the reaction Ti(NH3)Br* → Ti(NH3)* + Br* on N/Ti-terminated TiN(100); rev-vdW-DF2; Ti-Br distance in the transition state (breaking bond): 4.49 Å; magnitude of the transition state's imaginary frequency (rigid slab): 21 cm-1; net Bader charge on the adsorbate in the transition state: 0.32 e; zero-point correction to the forward barrier: 0.00 eV
the reaction TiBr4* + AlI2* → AlBrI2* + TiBr3* on Al-terminated Al3Ti(110); rev-vdW-DF2 (remark: further bonds break past the saddle); Ti-Br distance in the transition state (breaking bond): 3.59 Å; Br-Al distance in the transition state (forming bond): 2.47 Å; magnitude of the transition state's imaginary frequency (rigid slab): 19 cm-1; net Bader charge on the adsorbate in the transition state: -2.02 e; zero-point correction to the forward barrier: -0.01 eV
the reaction TiBr* → Ti* + Br* on Si-terminated C49-TiSi2(021) (axes a < c < b); rev-vdW-DF2 (remark: the surface itself rearranges); Ti-Br distance in the transition state (breaking bond): 2.99 Å; magnitude of the transition state's imaginary frequency (rigid slab): 49 cm-1; net Bader charge on the adsorbate in the transition state: 0.40 e; zero-point correction to the forward barrier: -0.01 eV